First-principles data

When a (110)-oriented surface of BiGaSr4 (C2/c) (15.1 Å film) is calculated with r²SCAN (remark: doubtful: a label or description may not fit the structure that was computed), the DOS within ~0.2 eV of EF is 0.487 states/eV per atom.